Q: What does DFT-r2SCAN give for Cu2 La5 Pd5 (space group C2/m)?
A: The formation energy is -0.7 eV atom⁻¹.

Q: What does r2SCANh give for Hg8Zn3FeTe12 (space group P1)?
A: The formation energy is -0.3 eV atom⁻¹.

Task: estimate the DFT-r2SCAN result for As4 Cd1 Ge2 Zn1 (space group I-4).
Answer: formation energy -0.2 eV atom⁻¹

Q: What does DFT-r2SCAN give for S2 Sc4 Se1 (space group Cmcm)?
A: The formation energy is -1.7 eV atom⁻¹.

Q: What does DFT-r2SCAN give for Si1 Zr3 (space group P4$_2$/n)?
A: The formation energy is -0.6 eV atom⁻¹.
In experiments on Si1 Zr3 (P42/n), the formation enthalpy is -52 kcal/mol (single crystal, 298.15 K).

Task: estimate the DFT-r2SCAN result for B2 DyCd.
Answer: formation energy -0.4 eV atom⁻¹

Task: estimate the B3LYP result for C1 O48 Pb7 Ti16 (space group C2/m).
Answer: formation energy -2.5 eV atom⁻¹

Task: estimate the r2SCAN+rVV10 result for YIrGe (space group Pnma).
Answer: formation energy -1.0 eV atom⁻¹

Task: estimate the DFT-r2SCAN result for monoclinic Bi$_2$O$_3$.
Answer: formation energy -1.3 eV atom⁻¹
When it is measured, the formation enthalpy is -573.9 kJ/mol, or -1.19 eV/atom.

Q: What does DFT-r2SCAN give for Cu1 Ga2 Pr1 (space group Cmcm)?
A: The formation energy is -0.6 eV atom⁻¹.

Task: estimate the DFT-r2SCAN result for ZrAs2 (space group Pnma).
Answer: formation energy -1.0 eV atom⁻¹

Q: What does r2SCAN+rVV10 give for Na2 Ni1 Sr6 (space group Fm-3m)?
A: The formation energy is 0.0 eV atom⁻¹.

Task: estimate the r2SCANh result for Cu16TaP15N32 (space group I-4).
Answer: formation energy -0.3 eV atom⁻¹

Q: What does DFT (LDA) give for Al1 Rh6 Ti5 (space group Immm)?
A: The formation energy is -0.8 eV atom⁻¹.

Q: What does DFT-r2SCAN give for Ag3 Cs1 Se2 (space group C2/m)?
A: The formation energy is -0.5 eV atom⁻¹.

Q: What does DFT-HSE06 give for Mo2 O6 Ta1 (space group P4$_2$/mnm) (spin polarization neglected)?
A: The formation energy is -2.1 eV atom⁻¹.

Task: estimate the DFT-r2SCAN result for Cu2 Ge1 Hg1 Se3 Te1 (space group Cm).
Answer: formation energy -0.3 eV atom⁻¹

Task: estimate the DFT-r2SCAN result for K2NiF4-type Ca$_2$SiO$_4$.
Answer: formation energy -3.2 eV atom⁻¹
In experiments on Ca2SiO4 (β, P21/c), the formation enthalpy is -538 kcal/mol (single crystal, 298 K).

Task: estimate the r2SCAN0 result for O9 Sc4 Sr3 (space group R3).
Answer: formation energy -3.6 eV atom⁻¹

Task: estimate the DFT-r2SCAN result for Ca1 Gd2 Te4 (space group P2/m).
Answer: formation energy -1.7 eV atom⁻¹

Task: estimate the r2SCAN+rVV10 result for S19 Y10 (space group P4$_2$/n).
Answer: formation energy -2.1 eV atom⁻¹

Q: What does DFT-r2SCAN give for VMoC (space group P3m1)?
A: The formation energy is -0.4 eV atom⁻¹.

Q: What does r2SCAN+rVV10 give for Au1 S2 Sc1 (space group R-3m)?
A: The formation energy is -1.4 eV atom⁻¹.

Q: What does optB86b-vdW give for InI (space group Cmcm)?
A: The formation energy is -0.5 eV atom⁻¹.
As measured, it has a formation enthalpy of -27.8 kcal/mol (298 K).

Q: What does HSE06+D3 give for Li2 Pb2 S3 (space group R-3m)?
A: The formation energy is -1.0 eV atom⁻¹.

Task: estimate the r2SCAN+rVV10 result for zinc-blende GaN (spin polarization neglected).
Answer: formation energy -0.7 eV atom⁻¹
Measurements on GaN (P63mc) find a formation enthalpy of -37.7 kcal/mol, or -0.817 eV/atom (standard heat of formation extracted from N2 equilibrium pressure curve, equilibrium N2 pressure).

Q: What does DFT-r2SCAN give for Ag2 S1 Se2 Sn1 (space group Cmc2$_1$)?
A: The formation energy is -0.3 eV atom⁻¹.

Task: estimate the DFT-r2SCAN result for Al2 Sn1 Ti5 (space group Fmmm).
Answer: formation energy -0.4 eV atom⁻¹

Task: estimate the r2SCAN+rVV10 result for HgCrTeO6 (space group C2/c).
Answer: formation energy -1.3 eV atom⁻¹

Q: What does DFT-r2SCAN give for La23ZrAl72 (space group P-6m2)?
A: The formation energy is -0.5 eV atom⁻¹.

Q: What does DFT-r2SCAN give for Cu1 Ga1 S1 Te1 (space group I2$_1$2$_1$2$_1$)?
A: The formation energy is -0.5 eV atom⁻¹.

Q: What does DFT-r2SCAN give for PdAl8Si7O28 (space group P1)?
A: The formation energy is -2.9 eV atom⁻¹.